1. IrNiSi2 (Pmn21): DFT (LDA) formation energy -0.7 eV/atom
2. Pd12InPb3 (Im-3m): MACE-MPA-0 (machine-learned potential) formation energy -0.3 eV/atom
3. TiAl5 (P-62m): DFT-PBE resistivity times mean free path, ρλ (mean over directions) 11.39 10⁻¹⁶ Ω m², resistivity times mean free path, ρλ (in the basal plane) 14.40 10⁻¹⁶ Ω m², resistivity times mean free path, ρλ (along c) 8.027 10⁻¹⁶ Ω m², energy of mixing from Ti and Al in the P63/mmc structure -91.33 meV/atom
4. Ti2GeO6 (C222): revPBE (remark: doubtful: the cell and its end members may not have kept one structure) energy of mixing from TiO2 and GeO2 in the P6222 structure -20.81 meV/atom
5. CaMg3O4 (Pm-3m): TPSS (remark: doubtful: it includes the strain energy of another functional's geometry) energy of mixing from CaO and MgO in the Fm-3m structure 146.9 meV/atom
6. MgScGaO4 (R3m): MACE-MPA-0 (machine-learned potential) formation energy -2.8 eV/atom
7. In2SeS (R3m), I_{Se}, 1 out of 7: PBEsol+D3 (remark: doubtful: it includes the strain energy of another functional's geometry) substitution energy 0.6 eV
8. TiTaN (Cmmm), (100) slab, 3.5 Å thin film: DFT-PBEsol calculated band gap 0.0 eV
9. Ge3Si2C3 (P3m1), (11-20) surface, 6.6 Å film: PW91 (remark: doubtful: it includes the strain energy of another functional's geometry) surface energy 0.8 J/m2
10. GaAl2As2P (Cm), (010) slab, 8.0 Å thin film: HSE06@PBE electron affinity 3.9 eV
11. Ta2W2CN3 (Imm2), (100) surface, 7.3 Å film: DFT-r2SCAN density of states within about 0.2 eV of the Fermi level 0.441 states/eV per atom
12. BaTlSiH (P3m1), (11-20) surface, 11.3 Å film: PET-MAD-S 1.6 (machine-learned potential) surface energy 0.7 J/m2
13. Sr2HfSnO6 (I4/m), (100) slab, 11.3 Å thin film: DFT-HSE06 calculated band gap 4.4 eV
14. In (Im-3m), (001) slab, 9.5 Å thin film: revPBE (remark: doubtful: it includes the strain energy of another functional's geometry) surface energy 0.3 J/m2; vs experiment: In (I4/mmm): mean surface energy = 0.63 J/m² (generally measured just below the melting point)
15. Mo3VS8 (Imm2), W_{Mo} (site 2 of 2), 1 out of 6: GFN1-xTB (tight binding) density of states within about 0.4 eV of the Fermi level 0.385 states/eV per atom
16. MoSi2-type Ti2Pd (I4/mmm), (100) surface, 7.7 Å film: AM05 work function 3.1 eV
17. rock-salt TiN, (001) slab, 14.9 Å thin film: rev-vdW-DF2 density of states within about 0.2 eV of the Fermi level 0.467 states/eV per atom
18. TiTaRu2 (P4/mmm), (110) surface, 6.6 Å film: DFT (LDA) work function 4.6 eV
19. K4PtPd (R-3m), (11-20) surface, 8.0 Å film: PET-MAD-S 1.6 (machine-learned potential) surface energy 0.3 J/m2
20. Co2SbAsSe2 (P21), (001) surface, 17.4 Å film: DFT (LDA) (remark: doubtful: it includes the strain energy of another functional's geometry) surface energy 1.4 J/m2
21. AlIn3N4 (P6_3mc): DFT-PBEsol energy of mixing from AlN and InN in the P63mc structure 22.91 meV/atom
22. InPb (C2/m): WC density of states within about 0.2 eV of the Fermi level 0.437 states/eV per atom, mean Fermi velocity 12.24 10⁵ m/s
23. Hf4N3 (Fmmm): DFT (LDA) density of states within about 0.4 eV of the Fermi level 0.453 states/eV per atom
24. TiO2 (Pnma), V_{O} (q = 0) (2-fold site), O-rich limit, 24-atom supercell: DFT-PBEsol (remark: doubtful: it includes the strain energy of another functional's geometry) formation energy 6.0 eV